Computed values

We ran r2SCAN+rVV10 on Br8Na6Pb (#225) and found that its minimum Na–Br interatomic distance is 2.97 Å and its minimum Pb–Br interatomic distance is 3.01 Å.

When InY3Zn8 (#160) is calculated with DFT-r2SCAN, the electronic density of states at the Fermi level N(EF) is 0.51 per eV per atom.

We ran DFT-r2SCAN on Fe8Sc3Ta (#160) and found that its magnitude of the Ta spin magnetic moment with spin-orbit coupling is 0.94 Bohr magnetons, its magnitude of the Fe spin magnetic moment with spin-orbit coupling is 2.47 Bohr magnetons and its net spin moment with SOC is 14.14 μB per formula unit.

We ran DFT-r2SCAN on BaLaMg2Rh (#123) and found that its magnitude of CQ(La) is 29.7 MHz, its La NQR frequency ν_NQR (highest line) is 6.36 MHz, its principal component of the electric field gradient at the magnesium site is -3.33 ×10²¹ V/m², its asymmetry parameter η of the Mg EFG tensor is 0.26, its magnitude of CQ(Mg) is 16.0 MHz and its Mg NQR frequency ν_NQR (highest line) is 4.75 MHz.

We ran DFT-r2SCAN on CuHf3Zn3 (#44) and found that its μ_Cu is 0.03 Bohr magnetons.

We ran DFT-r2SCAN on La3Ni2PtSn3 (P-62m) and found that its interband part of Im ε(ω) at a photon energy of 3 eV is 16 and its interband part of Im ε(ω) at a photon energy of 5 eV is 8.6.

When Ba5InMg4 (#123) is calculated with DFT-r2SCAN, the elastic constant C11 is 25.9 GPa, the elastic constant C12 is 14.2 GPa, the elastic constant C13 is 14.3 GPa, the elastic constant C33 is 24.4 GPa, the elastic constant C44 is 18.8 GPa and the elastic constant C66 is 18.5 GPa.

We ran DFT-r2SCAN on ZrPd8 (I4/mmm) and found that its heat of formation is -0.44 eV per atom.

We ran DFT-r2SCAN on Au10BaPd2 (#69) and found that its resistivity–mean free path product along the worst axis is 23.0 ×10⁻¹⁶ Ω m².

When B2HfO6Sn (#148) is calculated with DFT-r2SCAN, the number of electrons in occupied 5d states per Hf atom is 1.7, the centre of gravity of the occupied Hf 5d states with respect to the top of the valence band is -4.78 eV, the number of electrons in occupied 5s states per Sn atom is 1.9, the centre of gravity of the occupied Sn 5s states with respect to the top of the valence band is -3.67 eV, the number of electrons in occupied 5p states per Sn atom is 0.8 and the centre of gravity of the occupied Sn 5p states with respect to the top of the valence band is -4.03 eV.

When Cr2FeKO8 (#147) is calculated with r2SCAN+U shifted to the HSE06 gap, the optical absorption edge at 1 μm⁻¹ (direct transitions only) is 3.47 eV, the computed onset energy in excess of the band gap Eg is 0.20 eV, the optical absorption edge at 10 μm⁻¹ (direct transitions only) is 3.61 eV, the direct absorption coefficient at 589 nm is 0.00 per μm and the photovoltaic efficiency limit of a 0.5 μm film from direct optical transitions is 1.6 %.

When IrPdZnGa (F-43m) is calculated with DFT-r2SCAN, the 400–700 nm absorption cross section per volume of a sphere in water in the small-particle limit is 22 μm²/μm³ and the 700–1350 nm absorption cross section per volume of a sphere in water in the small-particle limit is 6.5 μm²/μm³.

When F22Sr5Zr3 (#18) is calculated with DFT-r2SCAN, the pressure derivative of the band gap is 6.3 meV/GPa, the computed ∂Eg/∂(ln V) is -0.48 eV, the computed volume deformation potential of the minimum direct band gap is -0.47 eV and the bulk modulus of elasticity is 77.4 GPa.

We ran DFT-r2SCAN on calcium zinc oxysulfide (#62) and found that its mean atoms-in-molecules (AIM) charge on Ca is 1.55 e, its mean atoms-in-molecules (AIM) charge on Zn is 1.11 e, its mean atoms-in-molecules (AIM) charge on O is -1.37 e and its mean atoms-in-molecules (AIM) charge on S is -1.30 e.

We ran DFT-r2SCAN on Cs3BiSb2O6 (P-3m1) and found that its number of electrons in occupied 5s states per Sb atom is 1.3, its centre of gravity of the occupied Sb 5s states with respect to the top of the valence band is -6.91 eV, its number of electrons in occupied 5p states per Sb atom is 1.8, its centre of gravity of the occupied Sb 5p states with respect to the top of the valence band is -3.62 eV, its number of electrons in occupied 2p states per O atom is 5.1 and its centre of gravity of the occupied O 2p states with respect to the top of the valence band is -2.69 eV.

We ran r2SCAN+rVV10 on CeSnCl6 (P-31c) and found that its mean atoms-in-molecules (AIM) charge on Ce is 2.20 e, its mean atoms-in-molecules (AIM) charge on Sn is 1.45 e and its mean atoms-in-molecules (AIM) charge on Cl is -0.61 e.

We ran DFT-r2SCAN on CuGa12Y4 (#229) and found that its number of electrons in occupied 4p states per Ga atom is 2.0 and its band center ε_4p − EF of occupied Ga states is -3.57 eV.

When Al4O10Sr3Zn (#29) is calculated with DFT-r2SCAN, the principal component of the electric field gradient at the zinc site is -4.63 ×10²¹ V/m², the asymmetry parameter η of the Zn EFG tensor is 0.87, the magnitude of CQ(Zn) is 13.7 MHz and the Zn NQR frequency ν_NQR (highest line) is 3.69 MHz.

We ran r2SCAN+SOC on C2H5N2Cl (#36) and found that its r2SCAN+SOC band gap is 5.27 eV.

We ran DFT-r2SCAN on Mo2SiV (#131) and found that its V–V nearest-neighbor distance is 2.37 Å, its Mo–Mo nearest-neighbor distance is 2.42 Å and its minimum Mo–Si interatomic distance is 2.66 Å.

We ran DFT-r2SCAN on Ni2Sb3 (#167) and found that its intraband plasma frequency is 3.70 eV, its square root of the mean-square Fermi velocity is 4.58 ×10⁵ m/s, its ρλ is 17.5 ×10⁻¹⁶ Ω m², its smallest intraband plasma frequency is 3.59 eV, its maximum plasma frequency is 3.89 eV and its product of bulk resistivity and mean free path (ρ0λ) along the optimal axis is 16.7 ×10⁻¹⁶ Ω m².

We ran r2SCAN+rVV10 on Cl6HgInK (#163) and found that its energy spacing of the two uppermost valence bands is 0.00 eV.

When double perovskite CuIrLa2O6 (#2) is calculated with DFT-r2SCAN, the heat of formation is -2.30 eV per atom.

When LaPdIn (Pnma) is calculated with DFT-r2SCAN, the magnitude of CQ(Pd) is 251 MHz, the Pd NQR frequency ν_NQR (highest line) is 75.3 MHz, the principal component of the electric field gradient at the indium site is -7.84 ×10²¹ V/m², the asymmetry parameter η of the In EFG tensor is 0.59, the magnitude of CQ(In) is 146 MHz and the In NQR frequency ν_NQR (highest line) is 23.7 MHz.